beta-Si3N4 [P63/m], O on N's site next to interstitial O, charge 0, spin 1/2, on the N site with 3 Si at a mean 1.73 Å, about Cs symmetry, nucleus: Si with 4 N at 1.73 to 1.77 Å, 2.49 Å from the atom with the most spin; PBEsol on HSE06 geometries (remark: the isotropic part lacks core polarization); A_iso(²⁹Si): -4.82 MHz; ²⁹Si anisotropic HFCC A_aniso (A∥ = A_iso + 2A_aniso): -0.71 MHz
H_i point defect near the interface of a-Al₂O₃ on a-InGaZnO₄, 5.2 Å into the amorphous Al2O3 from interface 2, bonded to 1 O at charge +1, bonded to 3 Al at charge -1; TASK (remark: one site in one model; one charge is only metastable; its depth differs with its charge; the same calculation in HSE06 missed its lab check); ε(+1/-1) − E_VBM, a-InGaZnO₄: 3.01 eV
the gas-phase dissociative ionization e⁻ + Rh(OAc)3 → Rh(OAc)2⁺ + OAc + 2 e⁻; r²SCAN-D4//ωB97X-D3(BJ) (remark: not checked against measurements; a ground state's spin is unsure); thermodynamic threshold energy at 0 K: 11.35 eV
antipolar orthorhombic (Pbca) ZrO2 with Ga on 12.5% of the cation sites and compensating vacancies on 3.12% of the O sites, stress-free, one quasi-random Zr28Ga4O62 cell; r²SCAN+rVV10 (remark: not checked against measurements); shortest cell edge in the pseudocubic setting: 5.016 angstrom; pseudocubic lattice parameter b_pc, with a_pc ≤ b_pc ≤ c_pc: 5.066 angstrom; longest pseudocubic lattice parameter: 5.211 angstrom